Computed values

Si2COS [No. 9] (uniaxial [010] strain of -0.8%) was studied in WC, where its me* equals 0.61 m_0.

Within PBE+D3(BJ), ZnSnF6 [Pm] (+2% biaxial strain in the (100) plane, other dimensions held) is found to have a me* of 0.48 m_0.

Within GGA-PBEsol, ordered Mg0.2Zn0.8O [No. 12] (-1.5% (001) biaxial strain, out-of-plane dimension fixed) is found to have a me* of 0.23 m_0.

Within LDA, MoSeTe [No. 187] (remark: doubtful) is found to have a me* of 0.48 m_0.

Within GFN1-xTB (tight binding), SnSi4C5 [R3m] (+2.25% shear strain between [1-100] and [0001]) is found to have a me* of 0.67 m_0.

Within GGA-PBE, Ga3Al3As2Sb4 [No. 8] (-1.6% biaxial strain parallel to (100)) (remark: doubtful: the gap is so narrow that the bands may be inverted) is found to have a me* of 0.12 m_0.

Within LDA, Zn5SSe2Te2 [Imm2] (-2.4% uniaxial strain along [100], other dimensions held) is found to have a me* of 0.09 m_0.

MgSc2HfO6 [P-3m1] was studied in mBJ, where its me* equals 1.11 m_0.

In the lab, unstrained SiC (α, P63mc) shows an electron mass of 0.6 m_e (averaged effective mass). 27R-SiC [R3m] (-0.8% uniaxial strain along [1-100]) was studied in GFN1-xTB (tight binding) (remark: doubtful), where its me* equals 0.57 m_0.

Within GGA-PBEsol, dipotassium tetrabromopalladate [No. 123] is found to have a me* of 0.74 m_0.

Within GGA-PBE, cubic calcium titanium trioxide (under 1.5 GPa pressure) is found to have a me* of 0.54 m_0.

Within LDA, ordered Ge0.25Si0.75 [No. 8] (remark: doubtful) is found to have a me* of 0.27 m_0.

Within LDA, Al3As2Sb [No. 8] (remark: doubtful) is found to have a me* of 0.33 m_0.

Within GGA-PBE, Mg4SSeTe2 [P3m1] is found to have a me* of 0.21 m_0.

Within GGA-PBEsol, ZrSn2S6 [No. 12] (-2.25% biaxial strain parallel to (001)) is found to have a me* of 0.66 m_0.

Measurements on SiO2 (amorphous) find an electron mass of 0.5 m_e (film, tunnelling effective mass, thermally grown thin oxide, Fowler-Nordheim tunnelling). silicon(IV) oxide [No. 180] (uniaxial [1-100] strain of +1.5%) was studied in LDA, where its me* equals 0.53 m_0.